| formula | space group | system | method | remark | magnetic moment per atom [μB per atom] | experiment |
|---|---|---|---|---|---|---|
| AgFe | No. 123 | - | DFT-PBE | - | 1.4 | - |
| Au4Cr | No. 87 | (110) surface plane, film 13.9 angstroms in thickness | DFT (LDA) | - | 0.8 | - |
| Cu2NiPt | No. 12 | (010) surface plane, film 6.6 angstroms in thickness | optB88-vdW | - | 0.1 | - |
| Co8MoTi3 | No. 115 | - | DFT-PBEsol | - | 0.2 | - |
| TiSi (titanium monosilicide) | - | (001) thin film, t ≈ 10 Å, outermost Si atoms replaced with V | DFT (LDA) | - | 0.1 | - |
| VHfO4 | No. 26 | - | LAK | - | 0.2 | - |
| α-Sr2VO4 | I4/mmm | (001) surface, 12.6 Å film | DFT-r2SCAN | - | 0.1 | - |
| SrRuO3 | Pnma | (001) surface, 11.2 Å film | DFT-PBE | - | 0.4 | - |
| NbMnAs2 | No. 164 | (10-10) surface plane, film 9.3 angstroms in thickness | DFT-PBE | - | 0.9 | - |
| CoFeB2 | No. 31 | (100) surface plane, film 4.5 angstroms in thickness | DFT-PBEsol | - | 0.4 | - |
| FeCoPd2 | Pmmm | (110) surface, 6.6 Å film | DFT-PBE | - | 1.4 | - |
| TiNbTaHfO8 | No. 35 | - | optB88-vdW+U | - | 0.2 | - |
| Cu2Sb-type manganese aluminum germanide | No. 129 | - | DFT-PBE | - | 0.6 | saturation moment per atom 0.567 μB (Cu2Sb type) |
| FeB (iron monoboride) | No. 63 | (001) surface plane, film 4.4 angstroms in thickness | DFT-r2SCAN | - | 0.9 | - |
| Fe2CoNi | P4/mmm | (110) surface, 4.0 Å film | DFT (LDA) | doubtful: the cells may differ in a second way, such as a distortion that only some of them made, so their differences needn't come from the stated change | 2.0 | - |
| MnMo | No. 65 | - | DFT-PBEsol | - | 0.6 | - |
| NiPS4 | No. 12 | - | DFT-HSE06 | - | 0.2 | - |
| Be2MnCo | Fm-3m | (110) surface, 3.7 Å film | DFT-PBEsol | - | 1.0 | - |
| CrAsBr | No. 156 | - | DFT (LDA) | - | 0.7 | - |
| Fe2As (diiron arsenide) | No. 129 | (100) surface plane, film 8.9 angstroms in thickness | WC | - | 1.3 | - |
| NiFeB | No. 69 | - | vdW-DF-cx | - | 0.6 | - |
| WVO4 | Cmmm | - | DFT-PBE | - | 0.4 | - |
| fcc cobalt | - | (001) surface plane, film 10.4 angstroms in thickness | DFT-PBE | - | 1.7 | - |
| VWNbTaO8 | No. 6 | - | DFT-PBEsol | - | 0.0 | - |